Simulation summary

We ran DFT (r2SCAN) on monoclinic Ba₆Si₂O [P2₁/c, no. 14] and found that its Ba–O nearest-neighbor distance is 2.72 Å and its Ba–Si nearest-neighbor distance is 3.29 Å. When tetragonal Cr₂Ir₃Zn [P4/mmm, no. 123] is calculated with DFT (r2SCAN), the stiffness coefficient c11 is 437 GPa, the stiffness coefficient c12 is 82.9 GPa, the stiffness coefficient c13 is 193 GPa, the stiffness coefficient c33 is 291 GPa, the stiffness coefficient c44 is 155 GPa and the stiffness coefficient c66 is 104 GPa.